Simulation summary

Crystal	Space group	Case	Theory	Remark	Calculated Eg [eV]
Sr-Rh-Ga compound Sr6RhGa2	#189	(10-10) surface, 15.3-Å-thick slab	HSE06	-	0.0
V-Ru-Rh-Zn compound VRuRhZn	#216	(110) surface, 6.3-Å-thick slab	HISS+SOC	-	0.0
YIr2O6 (yttrium iridium oxide)	#162	-	HSE12s	not the ground state	0.2
K2AgVSe4 (potassium silver vanadium selenide)	#70	(100) surface, 4.4-Å-thick slab	HISS	-	1.7
Co-Ga compound CoGa2	#63	(001) surface, 17.2-Å-thick slab	HSE06	-	0.0
Sr-Pt-In compound Sr2Pt2In	#15	(010) surface, 11.9-Å-thick slab	r2SCAN+SOC	-	0.0
Sr3AsSb	Pmmn	(100) surface, 9.5 Å film	LDA	-	0.5
Co-Ni compound Co2Ni	#141	(001) surface, 5.2-Å-thick slab	HSE06	-	0.0